With DFT (LDA), we obtain for the neutral nickel vacancy in LiNi2P2 (I4/mmm) (25-atom supercell, referenced to the pure elements) (remark: doubtful: it includes the strain energy of another functional's geometry) an energy of formation of 1.57 eV.
Calculations on the neutral yttrium vacancy (13-fold site) in RuY8 (P-62m) (Y-rich environment, 27 atoms per supercell) with DFT-r2SCAN yield an energy of formation of 1.86 eV.
Calculations on a neutral Ga-on-Si antisite in BaGa3Si (I4mm) (45-atom cell, from the pure elements) with DFT-HSE06 (remark: doubtful: it includes the strain energy of another functional's geometry) yield an energy of formation of -0.44 eV.
With DFT-PBEsol, we obtain for the neutral aluminum vacancy (site 4 of 4) in Al4MoNbPt2 (Pmm2) (32-atom supercell, referenced to the pure elements) an energy of formation of 1.86 eV.
With DFT-PBEsol, we obtain for a neutral titanium antisite on the ruthenium site (next to 1 Nb and 7 Ti) in NbRu6Ti5 (Immm) (24-atom supercell, referenced to the pure elements) an energy of formation of 1.16 eV.
Calculations on the neutral oxygen vacancy (site 2 of 6) in MgO3Zn2 (Pm) (24-atom supercell, referenced to the pure elements) with r²SCAN+D3(BJ) yield an energy of formation of 4.67 eV.
Calculations on the neutral platinum vacancy (4-fold site) in Al4Ca2PdPt3 (P-4m2) (40-atom supercell, referenced to the pure elements) with DFT-PBEsol yield an energy of formation of 2.14 eV.
Calculations on a neutral Si vacancy (next to 4 Si) in Ge3Si5 (I-42m) (64-atom cell, Ge-rich) with DFT (LDA) (remark: doubtful: it includes the strain energy of another functional's geometry) yield an energy of formation of 3.59 eV.
Calculations on the neutral oxygen vacancy (site 2 of 2) in AgO4Ru (C2/c) (24-atom supercell, referenced to the pure elements) with DFT-r2SCAN (remark: doubtful: it includes the strain energy of another functional's geometry) yield an energy of formation of 1.99 eV.
With DFT-HSE06, we obtain for a neutral magnesium antisite on the indium site in In2Mg3Pd4 (P-3m1) (36-atom supercell, referenced to the pure elements) (remark: doubtful: it includes the strain energy of another functional's geometry) an energy of formation of -0.01 eV.
Calculations on the neutral bismuth vacancy in AuBiO2 (C2/m) (32-atom supercell, referenced to the pure elements) with DFT-PBEsol yield an energy of formation of 3.89 eV.
With PET-MAD-S 1.6 (machine-learned potential), we obtain for the neutral germanium vacancy (6-fold site) in Ge7Nb10 (P-31m) (Ge-rich environment, 34 atoms per supercell) an energy of formation of 1.48 eV.
Calculations on the neutral scandium vacancy in NOSc2 (R-3m) (28-atom supercell, referenced to the pure elements) with mBEEF (remark: doubtful: it includes the strain energy of another functional's geometry) yield an energy of formation of 1.64 eV.
With r²SCAN+rVV10, we obtain for the neutral iron vacancy in AsFe3 (Pm-3n) (Fe-rich environment, 32 atoms per supercell) an energy of formation of 0.72 eV.
Calculations on the neutral zirconium vacancy (site 2 of 2) in C2SSbZr4 (P-6m2) (32-atom supercell, referenced to the pure elements) with r²SCAN+SOC yield an energy of formation of 4.08 eV.
With DFT-r2SCAN, we obtain for the neutral rhodium vacancy (next to 6 Mo and 6 Rh) in MoRh2 (Cmcm) (Rh-rich environment, 36 atoms per supercell) an energy of formation of 2.65 eV.
With DFT-r2SCAN, we obtain for the neutral zirconium vacancy (site 1 of 2) in N4TiZr3 (I4/mmm) (32-atom supercell, referenced to the pure elements) an energy of formation of 3.16 eV.
Calculations on the neutral silicon vacancy in GeMoSi (P4/nmm) (24-atom supercell, referenced to the pure elements) with DFT-HSE06 (remark: doubtful: it includes the strain energy of another functional's geometry) yield an energy of formation of 3.14 eV.
With DFT-HSE06, we obtain for a neutral He interstitial in NaAuSe2 (P21/c) (32-atom cell, from the pure elements) (remark: doubtful: it includes the strain energy of another functional's geometry) an energy of formation of 0.76 eV.
With DFT-PBEsol, we obtain for the neutral oxygen vacancy (next to 2 Ru and 1 W) in O5RuW (Amm2) (28-atom supercell, referenced to the pure elements) an energy of formation of 3.22 eV.
With DFT-HSE06, we obtain for the neutral oxygen vacancy in BiCsO2 (C2/c) (32-atom supercell, referenced to the pure elements) an energy of formation of 3.08 eV.
Calculations on a neutral yttrium antisite on the palladium site (site 3 of 4) in Nb2Pd9Y (I4/mmm) (24-atom supercell, referenced to the pure elements) with DFT-r2SCAN yield an energy of formation of 1.19 eV.
With PET-OMat-S (machine-learned potential), we obtain for a neutral Pd vacancy (12-fold site) in Pd5SnSi (P4/mmm) (28-atom cell, from the pure elements) an energy of formation of 1.03 eV.
Calculations on the neutral barium vacancy (site 1 of 2) in Ba3LiO9Ta2 (P-3m1) (30-atom supercell, referenced to the pure elements) with DFT-HSE06 (remark: doubtful: it includes the strain energy of another functional's geometry) yield an energy of formation of 11.18 eV.